Relaxed structures from a DFT study of interstitial C near the interface of SiO2 on Si(001) (model 2)

They can include metastable forms and reference structures, such as a clean host or a free molecule. Learned potentials proposed many of the starting structures, and made any amorphous part.

A periodic cell (CH6O84Si167, charge +1, net moment 1 μB), relaxed in HSE06:
258
Lattice="12.1738 0 0 0 12.1738 0 0.0833 -0.0539 29.9199" pbc="T T T"
H 12.124 8.175 0.074
Si 9.06 6.939 0.214
Si 7.035 10.743 0.556
Si 4.125 5.264 0.691
O 7.854 7.918 0.697
Si 0.949 0.401 0.841
O 8.626 5.564 0.944
Si 10.067 3.006 1.115
O 3.935 6.814 1.099
Si 11.161 7.749 1.102
H 3.546 1.233 1.187
Si 0.025 4.094 1.244
O 2.066 11.432 1.182
Si 4.935 1.76 1.251
Si 10.926 11.635 1.285
O 3.015 9.107 1.917
Si 7.332 8.845 1.961
Si 6.173 0.052 2.233
Si 1.15 2.337 2.308
Si 8.756 4.596 2.255
Si 4.763 3.766 2.385
Si 3.573 7.662 2.442
Si 9.945 1.146 2.504
Si 12.067 6.073 2.478
Si 11.014 9.646 2.485
Si 2.538 10.568 2.482
Si 5.614 8.018 3.538
Si 6.761 4.283 3.551
Si 9.052 9.195 3.637
Si 4.38 11.503 3.636
Si 7.953 0.664 3.652
Si 2.979 3.01 3.686
Si 1.816 6.682 3.712
Si 10.294 5.467 3.838
Si 0.658 10.22 3.846
Si 11.672 1.816 3.888
Si 6.16 6.138 4.911
Si 3.704 1.174 4.985
Si 7.336 2.488 4.996
Si 4.967 9.729 5.043
Si 8.518 11 5.033
Si 2.418 4.845 5.055
Si 9.666 7.361 5.058
Si 0.074 12.109 5.139
Si 11 3.662 5.164
Si 1.253 8.431 5.186
Si 4.319 5.491 6.312
Si 1.922 0.569 6.424
Si 5.516 1.846 6.351
Si 9.14 3.042 6.428
Si 7.888 6.714 6.416
Si 11.529 7.894 6.445
Si 3.133 9.101 6.424
Si 6.735 10.373 6.424
Si 10.363 11.545 6.413
Si 0.645 4.278 6.488
Si 6.129 0.037 7.74
Si 4.918 3.675 7.716
Si 9.771 1.205 7.761
Si 1.282 2.409 7.771
Si 8.535 4.882 7.766
Si 12.172 6.093 7.821
Si 3.72 7.276 7.758
Si 7.315 8.541 7.779
Si 10.969 9.738 7.791
Si 2.51 10.932 7.788
Si 7.957 0.602 9.111
Si 11.615 1.792 9.114
Si 3.103 3.055 9.106
Si 6.726 4.261 9.125
Si 1.864 6.721 9.118
Si 5.511 7.919 9.145
Si 9.144 9.128 9.136
Si 0.644 10.349 9.129
Si 4.327 11.599 9.115
Si 10.351 5.464 9.158
Si 0.043 -0.012 10.521
Si 3.7 1.232 10.487
Si 7.331 2.407 10.464
Si 10.977 3.604 10.467
Si 2.481 4.884 10.451
Si 6.159 6.101 10.495
Si 9.761 7.317 10.493
Si 1.254 8.538 10.499
Si 4.924 9.784 10.466
Si 8.565 10.967 10.486
Si 9.157 2.963 11.824
Si 0.64 4.26 11.777
Si 4.313 5.497 11.808
Si 3.088 9.226 11.809
Si 6.745 10.377 11.833
Si 1.886 0.611 11.869
Si 5.526 1.807 11.852
Si 7.978 6.713 11.886
Si 11.574 7.939 11.853
Si 10.384 11.531 11.884
Si 8.603 4.808 13.145
Si 12.174 6.068 13.125
Si 3.762 7.399 13.078
Si 9.701 1.148 13.249
Si 1.259 2.475 13.162
Si 4.952 3.67 13.163
Si 7.422 8.611 13.209
Si 6.068 12.137 13.239
Si 11.01 9.734 13.3
Si 2.457 10.97 13.29
Si 1.855 6.85 14.287
Si 11.612 1.777 14.475
Si 3.119 3.06 14.491
Si 6.79 4.278 14.527
Si 10.406 5.363 14.54
Si 5.58 7.991 14.485
Si 7.843 0.526 14.645
Si 9.197 9.165 14.704
Si 0.633 10.386 14.7
Si 4.287 11.495 14.681
Si 2.844 5.17 15.498
Si 6.508 6.254 15.773
Si 3.641 1.235 15.902
Si 7.282 2.453 15.908
Si 10.943 3.493 15.942
Si 9.549 7.104 15.852
Si 1.241 8.444 15.907
Si 12.126 0.1 16.016
Si 4.902 9.608 16.076
Si 8.478 10.953 16.166
O 8.007 6.672 16.411
Si 4.412 6.174 16.924
C 0.183 3.558 17.074
Si 11.632 7.427 17.126
Si 5.415 1.958 17.232
Si 9.229 2.512 17.214
Si 1.297 4.965 17.153
Si 3.264 8.292 17.24
Si 10.077 0.216 17.267
Si 1.833 0.731 17.308
Si 6.73 9.955 17.561
O 0.408 6.191 17.715
O 4.793 3.168 18.15
H 2.241 11.793 18.195
O 6.008 0.87 18.271
Si 1.139 2.717 18.364
O 2.313 4.137 18.42
Si 4.026 4.531 18.508
O 11.267 8.227 18.472
O 9.041 3.305 18.657
O 3.006 8.515 18.849
Si 5.999 11.62 19.036
Si 7.198 8.31 19.34
O 9.78 10.164 19.284
O 8.768 7.807 19.386
Si 10.441 11.629 19.447
O 6.175 7.021 19.466
Si 10.157 8.632 19.553
O 4.502 11.415 19.626
O 0.551 2.811 19.845
O 12.018 11.652 19.876
O 4.483 4.982 19.986
Si 8.868 3.177 20.265
O 7.051 11.681 20.266
Si 2.891 8.353 20.463
O 7.864 1.96 20.579
Si 5.226 6.305 20.602
H 6.956 9.105 20.565
O 9.627 0.099 20.685
O 2.278 0.04 20.801
O 10.322 2.895 20.902
O 1.386 7.942 20.872
O 8.208 4.469 20.983
O 4.018 7.308 20.995
O 10.894 8.557 20.971
Si 3.615 11.295 20.971
Si 8.089 0.441 21.072
Si 11.879 2.704 21.229
O 3.191 9.761 21.163
Si 0.71 12.068 21.199
Si 12.165 7.868 21.696
O 0.097 1.257 21.812
O 6.144 5.821 21.844
O 11.76 6.312 21.767
O 4.51 11.723 22.23
O 0.123 3.81 22.299
Si 7.264 4.722 22.293
O 0.63 10.931 22.306
H 7.897 0.275 22.511
O 6.567 3.333 22.758
Si 11.98 5.249 22.949
O 0.08 8.587 23.151
O 8.149 5.223 23.559
Si 12.197 10.154 23.571
Si 4.566 -0.021 23.783
O 4.923 1.545 23.787
O 1.087 5.753 23.761
O 10.692 10.705 23.807
O 10.722 5.273 23.937
Si 6.073 2.607 24.123
O 3.115 11.865 24.426
Si 9.344 4.788 24.582
O 5.695 11.364 24.604
O 9.463 3.175 24.704
O 8.188 10.615 24.793
O 7.28 1.83 24.887
O 0.952 10.425 24.87
O 3.192 5.211 25.034
O 5.56 6.351 24.965
O 6.297 8.862 24.973
Si 9.706 11.082 25.036
O 5.445 3.745 25.062
O 9.632 0.53 25.199
Si 1.611 5.393 25.229
Si 8.803 1.903 25.449
Si 6.704 10.373 25.361
Si 4.703 5.09 25.505
Si 2.356 10.941 25.503
O 0.932 3.977 25.666
Si 6.011 7.587 25.901
O 3.288 9.69 25.918
O 9.153 5.467 26.041
O 1.25 6.625 26.217
O 10.295 10.197 26.248
O 2.89 2.437 26.534
O 7.342 7.229 26.74
Si 1.368 2.9 26.802
O 0.428 1.56 26.873
O 2.104 11.745 26.874
O 8.804 2.213 27.03
O 4.827 7.891 26.954
O 6.636 10.542 26.986
O 4.711 5.136 27.119
H 3.605 2.594 27.156
Si 8.249 6.011 27.275
Si 3.71 8.982 27.319
O 11.999 8.504 27.516
Si 1.067 7.428 27.611
Si 11.111 9.876 27.594
Si 0.885 0.222 27.698
O 7.285 4.791 27.75
O 11.989 11.205 27.886
O 2.403 8.285 27.96
O 5.407 2.899 28.096
O 1.206 3.679 28.191
Si 5.753 4.489 28.153
O 5.476 0.278 28.303
O 4.408 10.033 28.347
Si 5.816 10.856 28.376
O 9.294 0.156 28.536
O 9.122 6.571 28.526
Si 8.879 1.718 28.551
O 0.891 6.268 28.744
O 9.992 9.786 28.784
Si 5.852 1.663 29.056
O 1.285 0.715 29.189
O 7.446 1.81 29.282
Si 1.311 4.794 29.329
O 9.859 2.652 29.431
O 5.482 5.113 29.607
Si 9.397 11.094 29.613
O 2.866 4.774 29.823

A periodic cell (CH6O84Si167), relaxed in HSE06:
258
Lattice="12.1738 0 0 0 12.1738 0 0.0833 -0.0539 29.9199" pbc="T T T"
H 12.093 8.175 0.072
Si 9.037 6.943 0.218
Si 7.022 10.746 0.558
Si 4.097 5.258 0.689
O 7.828 7.921 0.695
Si 0.925 0.409 0.842
O 8.597 5.566 0.94
Si 10.04 3.011 1.119
O 3.887 6.807 1.092
Si 11.134 7.753 1.106
H 3.521 1.234 1.172
Si 4.909 1.759 1.248
O 2.038 11.434 1.177
Si 12.172 4.099 1.25
Si 10.904 11.642 1.288
O 2.981 9.108 1.909
Si 7.305 8.846 1.961
Si 6.145 0.053 2.232
Si 1.12 2.341 2.312
Si 8.725 4.601 2.255
Si 4.735 3.765 2.384
Si 3.537 7.662 2.436
Si 9.913 1.151 2.503
Si 12.036 6.078 2.482
Si 10.984 9.652 2.486
Si 2.507 10.569 2.478
Si 5.579 8.019 3.53
Si 6.73 4.288 3.55
Si 9.02 9.201 3.637
Si 4.348 11.505 3.631
Si 7.921 0.67 3.653
Si 2.948 3.014 3.686
Si 1.783 6.688 3.713
Si 10.26 5.475 3.838
Si 0.627 10.226 3.844
Si 11.636 1.822 3.888
Si 6.123 6.142 4.909
Si 3.669 1.175 4.981
Si 7.301 2.494 4.997
Si 4.93 9.729 5.037
Si 8.481 11.007 5.033
Si 2.382 4.849 5.053
Si 9.629 7.367 5.059
Si 0.036 12.115 5.136
Si 10.962 3.669 5.164
Si 1.215 8.437 5.184
Si 5.478 1.85 6.348
Si 4.28 5.495 6.309
Si 1.882 0.577 6.419
Si 9.103 3.051 6.431
Si 7.849 6.721 6.415
Si 11.49 7.904 6.444
Si 3.093 9.108 6.419
Si 6.695 10.375 6.418
Si 10.325 11.556 6.412
Si 0.608 4.286 6.486
Si 6.086 0.037 7.732
Si 4.873 3.678 7.713
Si 9.735 1.216 7.764
Si 1.242 2.415 7.768
Si 8.493 4.89 7.769
Si 12.131 6.101 7.818
Si 3.676 7.282 7.751
Si 7.275 8.547 7.778
Si 10.926 9.747 7.789
Si 2.462 10.938 7.779
Si 7.914 0.602 9.099
Si 11.58 1.805 9.12
Si 3.057 3.063 9.107
Si 6.677 4.267 9.121
Si 1.82 6.734 9.114
Si 5.464 7.927 9.135
Si 9.102 9.137 9.136
Si 0.598 10.363 9.127
Si 4.275 11.61 9.102
Si 10.312 5.474 9.158
Si 7.278 2.403 10.447
Si 2.431 4.898 10.447
Si 4.864 9.794 10.447
Si 12.18 0 10.527
Si 3.646 1.233 10.485
Si 10.942 3.62 10.473
Si 6.102 6.108 10.486
Si 9.721 7.327 10.492
Si 1.2 8.55 10.494
Si 8.531 10.978 10.485
Si 5.472 1.813 11.841
Si 9.107 2.948 11.794
Si 0.602 4.288 11.794
Si 4.255 5.514 11.807
Si 3.03 9.244 11.799
Si 6.684 10.395 11.798
Si 1.841 0.626 11.889
Si 7.927 6.712 11.865
Si 11.532 7.946 11.861
Si 10.349 11.548 11.893
Si 4.884 3.674 13.148
Si 8.538 4.783 13.1
Si 3.672 7.416 13.071
Si 1.211 2.497 13.172
Si 12.112 6.085 13.157
Si 7.346 8.627 13.154
Si 6.02 12.142 13.226
Si 9.679 1.171 13.252
Si 10.975 9.747 13.306
Si 2.416 10.972 13.307
Si 1.798 6.873 14.341
Si 5.507 8.006 14.436
Si 11.55 1.884 14.5
Si 3.07 3.085 14.501
Si 6.729 4.261 14.488
Si 10.319 5.313 14.509
Si 7.801 0.541 14.617
Si 9.108 9.196 14.639
Si 0.595 10.409 14.738
Si 4.256 11.508 14.695
Si 2.778 5.177 15.539
Si 6.393 6.245 15.695
Si 9.365 7.088 15.674
Si 3.599 1.257 15.904
Si 7.238 2.452 15.886
Si 12.118 0.176 15.982
Si 10.939 3.55 16.043
Si 1.292 8.502 16
Si 4.929 9.615 16.078
Si 8.466 10.976 16.127
O 7.88 6.695 16.313
O 10.491 7.176 16.846
Si 4.384 6.188 16.897
Si 10.066 0.232 17.207
Si 5.382 1.973 17.224
Si 9.185 2.508 17.187
Si 1.171 5.163 17.184
Si 1.782 0.86 17.322
C 0.075 3.785 17.259
Si 12.046 7.215 17.348
Si 3.317 8.311 17.27
Si 6.779 9.962 17.55
O 4.778 3.193 18.136
H 2.181 11.896 18.186
O 5.987 0.886 18.27
Si 1.147 2.894 18.35
O 2.339 4.255 18.45
Si 4.028 4.573 18.49
O 8.891 3.177 18.673
O 10.542 9.913 18.782
O 11.725 7.566 18.907
O 3.032 8.505 18.888
Si 5.988 11.622 19.006
Si 7.409 8.338 19.334
Si 10.635 11.465 19.255
O 8.997 7.894 19.374
O 6.381 7.049 19.472
Si 10.515 8.473 19.508
O 4.494 11.405 19.605
O 12.131 11.787 19.825
O 0.813 2.803 19.93
O 4.591 5.045 19.935
Si 8.956 3.035 20.277
O 6.996 11.646 20.267
Si 2.994 8.351 20.508
O 9.621 11.716 20.496
Si 5.375 6.333 20.558
H 7.181 9.125 20.565
O 10.487 2.853 20.721
O 8.152 1.732 20.758
O 2.342 0.067 20.87
Si 8.226 0.151 21.047
O 8.289 4.308 21.025
O 4.197 7.363 20.983
O 1.532 7.888 21.016
O 11.039 8.695 21.019
Si 3.663 11.306 20.983
Si 12.006 2.721 21.204
O 3.246 9.773 21.201
Si 0.761 12.117 21.201
O 6.266 5.799 21.803
O 11.751 6.38 21.814
Si 0.085 7.909 21.754
O 0.15 1.283 21.865
O 4.582 11.728 22.233
O 0.104 3.847 22.305
Si 7.319 4.657 22.281
O 0.615 10.939 22.27
H 8.116 12.049 22.478
O 6.553 3.306 22.744
Si 11.981 5.281 22.958
O 0.153 8.614 23.22
O 8.172 5.162 23.569
Si 12.213 10.194 23.566
Si 4.596 -0.022 23.786
O 4.926 1.547 23.823
O 1.1 5.767 23.769
O 10.698 10.716 23.805
O 10.74 5.292 23.973
Si 6.088 2.603 24.123
O 3.143 11.862 24.423
Si 9.369 4.771 24.6
O 5.717 11.372 24.629
O 9.517 3.161 24.734
O 8.204 10.602 24.814
O 7.309 1.832 24.869
O 0.945 10.512 24.873
O 3.2 5.182 25.032
O 5.551 6.357 24.955
O 6.302 8.863 24.979
Si 9.721 11.076 25.041
O 5.482 3.749 25.071
O 9.645 0.52 25.224
Si 1.622 5.387 25.23
Si 6.718 10.37 25.375
Si 8.822 1.896 25.456
Si 4.714 5.084 25.499
Si 2.364 10.968 25.507
O 0.933 3.975 25.664
Si 6.005 7.585 25.898
O 3.264 9.692 25.923
O 9.149 5.452 26.057
O 1.275 6.612 26.232
O 10.313 10.185 26.248
O 2.882 2.451 26.567
O 7.329 7.215 26.74
Si 1.353 2.903 26.808
O 0.422 1.556 26.867
O 4.819 7.896 26.947
O 2.128 11.769 26.885
O 8.785 2.21 27.036
O 6.645 10.532 27.002
O 4.72 5.142 27.113
H 3.592 2.61 27.194
Si 8.243 6.004 27.282
Si 3.702 8.985 27.318
O 12.005 8.497 27.52
Si 1.073 7.423 27.619
Si 11.121 9.871 27.597
Si 0.89 0.225 27.698
O 7.283 4.786 27.774
O 12.007 11.196 27.886
O 2.405 8.282 27.974
O 5.397 2.902 28.101
O 1.154 3.68 28.194
Si 5.746 4.491 28.159
O 5.47 0.278 28.298
O 4.404 10.035 28.345
Si 5.812 10.856 28.381
O 9.286 0.155 28.535
O 9.111 6.579 28.529
Si 8.865 1.717 28.555
O 0.884 6.27 28.757
O 9.996 9.789 28.783
Si 5.839 1.661 29.059
O 1.269 0.728 29.192
O 7.433 1.803 29.29
Si 1.287 4.789 29.335
O 9.841 2.656 29.432
O 5.459 5.118 29.609
Si 9.388 11.092 29.612
O 2.847 4.751 29.812

A periodic cell (CH6O84Si167, charge -2), relaxed in HSE06:
258
Lattice="12.1738 0 0 0 12.1738 0 0.0833 -0.0539 29.9199" pbc="T T T"
H 12.107 8.158 0.066
Si 9.056 6.927 0.216
Si 7.046 10.734 0.561
Si 4.122 5.242 0.683
O 7.846 7.906 0.689
Si 0.945 0.397 0.848
O 8.617 5.549 0.934
Si 10.063 2.996 1.113
O 3.912 6.792 1.083
Si 11.154 7.738 1.106
H 3.538 1.219 1.162
Si 4.926 1.744 1.245
Si 0.023 4.085 1.243
O 2.058 11.418 1.168
Si 10.927 11.628 1.293
O 3.002 9.091 1.894
Si 7.328 8.83 1.964
Si 6.165 0.039 2.231
Si 1.144 2.329 2.313
Si 8.75 4.585 2.254
Si 4.757 3.75 2.379
Si 3.561 7.647 2.431
Si 9.936 1.139 2.502
Si 12.062 6.062 2.478
Si 11.006 9.636 2.488
Si 2.529 10.551 2.473
Si 6.754 4.269 3.546
Si 5.602 8.004 3.528
Si 9.044 9.181 3.639
Si 4.368 11.486 3.628
Si 7.944 0.652 3.651
Si 2.974 3 3.687
Si 1.81 6.673 3.712
Si 10.286 5.457 3.836
Si 0.653 10.209 3.844
Si 11.662 1.807 3.89
Si 6.148 6.124 4.904
Si 3.692 1.157 4.978
Si 7.325 2.474 4.995
Si 4.956 9.714 5.039
Si 8.506 10.988 5.034
Si 2.409 4.836 5.056
Si 9.657 7.348 5.061
Si 0.064 12.098 5.14
Si 10.989 3.653 5.166
Si 1.244 8.421 5.186
Si 5.502 1.828 6.345
Si 4.309 5.48 6.312
Si 1.911 0.56 6.424
Si 9.129 3.029 6.426
Si 7.874 6.698 6.412
Si 11.521 7.884 6.448
Si 3.123 9.093 6.425
Si 6.721 10.359 6.423
Si 10.351 11.534 6.415
Si 0.636 4.267 6.489
Si 6.113 0.023 7.741
Si 4.901 3.656 7.708
Si 9.757 1.195 7.764
Si 1.27 2.398 7.774
Si 8.519 4.865 7.763
Si 12.164 6.081 7.824
Si 3.711 7.269 7.76
Si 7.3 8.524 7.775
Si 10.957 9.726 7.794
Si 2.499 10.924 7.791
Si 7.939 0.594 9.11
Si 11.603 1.78 9.119
Si 3.092 3.042 9.111
Si 6.704 4.24 9.114
Si 1.857 6.713 9.121
Si 9.127 9.109 9.131
Si 0.633 10.347 9.132
Si 4.314 11.589 9.125
Si 10.338 5.444 9.152
Si 5.499 7.91 9.152
Si 12.201 -0.02 10.532
Si 3.688 1.222 10.501
Si 7.307 2.399 10.468
Si 10.963 3.591 10.472
Si 2.473 4.875 10.454
Si 6.136 6.074 10.482
Si 9.744 7.292 10.483
Si 1.243 8.535 10.498
Si 4.912 9.776 10.481
Si 8.547 10.951 10.473
Si 9.137 2.941 11.822
Si 0.633 4.248 11.777
Si 4.304 5.479 11.818
Si 11.559 7.922 11.835
Si 3.074 9.212 11.824
Si 6.737 10.383 11.839
Si 1.87 0.614 11.884
Si 5.511 1.802 11.875
Si 7.952 6.681 11.865
Si 10.354 11.515 11.876
Si 8.594 4.791 13.141
Si 12.177 6.068 13.114
Si 3.747 7.375 13.094
Si 9.666 1.121 13.24
Si 1.237 2.473 13.181
Si 4.919 3.661 13.197
Si 7.421 8.589 13.167
Si 10.958 9.699 13.274
Si 2.442 10.964 13.299
Si 6.088 12.146 13.274
Si 1.863 6.788 14.318
Si 11.542 1.823 14.446
Si 3.076 3.089 14.543
Si 6.785 4.264 14.532
Si 10.406 5.375 14.515
Si 5.582 8 14.454
Si 7.869 0.487 14.713
Si 9.135 9.186 14.688
Si 0.581 10.352 14.656
Si 4.28 11.521 14.688
Si 2.765 5.145 15.643
Si 6.517 6.269 15.743
Si 9.559 7.128 15.811
Si 12.159 0.107 15.914
Si 3.612 1.251 15.927
Si 7.284 2.456 15.948
Si 11.012 3.56 15.923
Si 1.231 8.424 15.874
Si 4.893 9.619 16.052
Si 8.634 10.957 16.24
O 8.022 6.676 16.374
Si 4.46 6.207 16.893
C 0.221 3.543 17.069
Si 11.647 7.407 17.109
Si 5.36 2.041 17.241
Si 9.247 2.688 17.21
Si 3.269 8.287 17.181
Si 1.809 0.654 17.282
Si 1.302 4.876 17.437
Si 6.745 10.018 17.48
Si 10.553 0.729 17.575
O 0.371 6.202 17.754
H 2.171 11.535 17.946
O 4.712 3.265 18.107
Si 0.264 2.164 18.189
O 5.919 0.957 18.314
O 11.287 8.338 18.387
Si 4.031 4.672 18.546
O 9.053 3.515 18.658
O 2.398 4.614 18.676
O 3.018 8.521 18.806
Si 5.999 11.668 18.982
O 8.809 7.914 19.335
Si 7.242 8.443 19.297
O 9.803 10.277 19.267
O 6.259 7.139 19.513
Si 10.194 8.742 19.475
Si 10.488 11.714 19.536
O 4.528 11.397 19.634
O 0.474 2.711 19.753
O 4.699 5.024 19.993
O 12.027 11.558 20.086
Si 8.887 3.272 20.242
O 7.057 11.755 20.219
Si 2.909 8.357 20.407
O 7.882 2.039 20.498
H 7.049 9.242 20.532
Si 5.312 6.385 20.603
O 2.319 0.095 20.839
O 9.62 0.13 20.785
O 1.414 7.915 20.849
O 10.941 8.636 20.902
Si 3.619 11.296 20.948
Si 8.072 0.527 21.028
O 10.3 2.949 20.952
O 8.223 4.535 21.022
O 4.056 7.35 20.978
O 3.143 9.775 21.128
Si 11.888 2.73 21.156
Si 0.763 -0.033 21.289
Si 12.181 7.925 21.638
O 11.709 6.394 21.79
O 0.115 1.328 21.869
O 6.194 5.934 21.907
O 0.17 3.881 22.191
O 4.512 11.659 22.248
Si 7.27 4.784 22.306
H 7.794 0.421 22.465
O 0.783 11.093 22.5
O 6.552 3.39 22.759
Si 11.987 5.272 22.891
O 0.127 8.659 23.095
O 8.153 5.222 23.611
Si 0.086 10.192 23.605
O 1.083 5.766 23.747
Si 4.578 -0.037 23.772
O 4.94 1.531 23.759
O 10.739 10.714 23.841
O 10.751 5.235 23.923
Si 6.07 2.617 24.092
O 3.142 11.867 24.471
Si 9.375 4.774 24.58
O 5.714 11.371 24.621
O 9.489 3.162 24.729
O 8.205 10.585 24.792
O 7.278 1.853 24.874
O 3.184 5.222 25.04
O 5.563 6.336 24.974
O 6.294 8.855 24.975
O 0.974 10.372 24.963
Si 9.718 11.073 25.037
O 5.413 3.72 25.063
O 9.614 0.516 25.219
Si 1.598 5.392 25.205
Si 8.795 1.898 25.445
Si 6.716 10.365 25.356
Si 4.696 5.077 25.5
Si 2.387 10.93 25.534
O 0.941 3.966 25.651
Si 6.028 7.573 25.897
O 3.342 9.689 25.94
O 9.202 5.448 26.056
O 1.237 6.611 26.216
O 10.289 10.189 26.265
O 2.897 2.437 26.557
O 7.374 7.217 26.713
Si 1.37 2.897 26.794
O 0.448 1.543 26.86
O 2.141 11.732 26.914
O 8.78 2.197 27.033
O 4.862 7.872 26.975
O 6.653 10.523 26.988
O 4.708 5.117 27.117
H 3.616 2.627 27.164
Si 8.273 5.998 27.263
Si 3.742 8.964 27.332
O 12.014 8.501 27.525
Si 1.078 7.418 27.608
Si 11.122 9.872 27.597
Si 0.903 0.215 27.703
O 7.288 4.79 27.738
O 12.002 11.201 27.884
O 2.423 8.265 27.95
O 5.424 2.887 28.092
Si 5.759 4.48 28.146
O 1.172 3.678 28.177
O 5.491 0.263 28.297
O 4.436 10.008 28.371
Si 5.841 10.841 28.381
O 9.3 0.146 28.537
O 9.126 6.563 28.526
Si 8.877 1.706 28.552
O 0.906 6.263 28.747
O 10.009 9.78 28.793
Si 5.856 1.648 29.058
O 1.277 0.723 29.196
O 7.449 1.793 29.293
Si 1.309 4.781 29.327
O 9.858 2.647 29.423
O 5.484 5.104 29.599
Si 9.407 11.087 29.621
O 2.873 4.741 29.795
